Computed values

Within r²SCAN, SrRh2Ga3 intermetallic (space group Cmcm) is found to have a rigidity modulus of 45.1 GPa, a Young's modulus of 118 GPa, a Poisson's ratio of 0.31, a crystallographic density Dx of 7.46 g/cc, a modulus of hydrostatic compression of 99.0 GPa and a universal elastic anisotropy index of 0.66. Within r2SCAN+rVV10, PSe (space group P2_1/c) is found to have a rigidity modulus of 7.6 GPa, a Young's modulus of 19.3 GPa, a Poisson's ratio of 0.27, a crystallographic density Dx of 3.46 g/cc, a modulus of hydrostatic compression of 11.9 GPa and a universal elastic anisotropy index of 2.6. SrMgAgZn intermetallic (space group R3m) was studied in r²SCAN, where its rigidity modulus equals 16.9 GPa, its Young's modulus equals 43.9 GPa, its Poisson's ratio equals 0.30, its crystallographic density Dx equals 4.56 g/cc, its modulus of hydrostatic compression equals 33.9 GPa and its universal elastic anisotropy index equals 0.94. Within r2SCAN+rVV10, barium bismuth sulfide (Ba8Bi5S) (space group I-4) is found to have a rigidity modulus of 13.9 GPa, a Young's modulus of 35.7 GPa, a Poisson's ratio of 0.28, a crystallographic density Dx of 6.33 g/cc, a modulus of hydrostatic compression of 27.0 GPa and a universal elastic anisotropy index of 0.79. Zn2InGa2 (space group I4/mmm) was studied in r²SCAN, where its rigidity modulus equals 27.9 GPa, its Young's modulus equals 72.6 GPa, its Poisson's ratio equals 0.30, its crystallographic density Dx equals 6.92 g/cc, its modulus of hydrostatic compression equals 61.0 GPa and its universal elastic anisotropy index equals 0.69. Pt(SO4)2 (space group C2/m) was studied in r2SCAN+rVV10, where its rigidity modulus equals 11.7 GPa, its Young's modulus equals 30.1 GPa, its Poisson's ratio equals 0.28, its crystallographic density Dx equals 4.57 g/cc, its modulus of hydrostatic compression equals 16.9 GPa and its universal elastic anisotropy index equals 7.3. Ir4SiP (space group P4/mmm) was studied in r²SCAN, where its rigidity modulus equals 82.2 GPa, its Young's modulus equals 225 GPa, its Poisson's ratio equals 0.37, its crystallographic density Dx equals 15.8 g/cc, its modulus of hydrostatic compression equals 289 GPa and its universal elastic anisotropy index equals 3.7. Within r²SCAN, palladium aluminum antimonide (Pd5AlSb) (space group P4/mmm) is found to have a rigidity modulus of 60.8 GPa, a Young's modulus of 162 GPa, a Poisson's ratio of 0.33, a crystallographic density Dx of 9.83 g/cc, a modulus of hydrostatic compression of 158 GPa and a universal elastic anisotropy index of 0.72. SrRh2Sn2 (space group P4/nmm) was studied in r²SCAN, where its rigidity modulus equals 30.6 GPa, its Young's modulus equals 83.2 GPa, its Poisson's ratio equals 0.36, its crystallographic density Dx equals 7.95 g/cc, its modulus of hydrostatic compression equals 99.7 GPa and its universal elastic anisotropy index equals 0.18. Within r²SCAN, PdPtAuSn (space group I-4m2) is found to have a rigidity modulus of 14.3 GPa, a Young's modulus of 41.8 GPa, a Poisson's ratio of 0.46, a crystallographic density Dx of 15.2 g/cc, a modulus of hydrostatic compression of 166 GPa and a universal elastic anisotropy index of 6.2. Within r²SCAN, Ni15Al4Sb (space group P4/mmm) is found to have a rigidity modulus of 100 GPa, a Young's modulus of 257 GPa, a Poisson's ratio of 0.28, a crystallographic density Dx of 8.17 g/cc, a modulus of hydrostatic compression of 199 GPa and a universal elastic anisotropy index of 0.80. Ba2CaMg9 (space group R-3m) was studied in r²SCAN, where its rigidity modulus equals 11.9 GPa, its Young's modulus equals 31.0 GPa, its Poisson's ratio equals 0.31, its crystallographic density Dx equals 2.43 g/cc, its modulus of hydrostatic compression equals 26.5 GPa and its universal elastic anisotropy index equals 0.12.